Simulation summary

Re2BeB2 [P4/mbm], (100) surface | r²SCAN | surface energy 2.93 J/m^2